| crystal | symmetry | case | functional | remark | result | measured |
|---|---|---|---|---|---|---|
| tetragonal PrBC | #107 | - | DFT (PBEsol) | - | formation energy 0.17 eV/atom | - |
| rock-salt tin telluride | - | - | DFT-LDA | without LO-TO splitting | highest zone-center phonon frequency 39 cm-1 | zone-centre TO phonon 3.2 meV, or 25.8 cm⁻¹ (rock salt, 4 K) |
| rhombohedral Ca<sub>2</sub>NBr (calcium nitride bromide) | #166 | +2.25% biaxial strain in the (0001) plane | DFT (PBEsol) | - | volume 20.4 Å³/atom | - |
| 2H-tin disulfide | - | -0.8% biaxial strain in the (0001) plane | GLLB-SC | - | mean electron effective mass 0.42 m_e | - |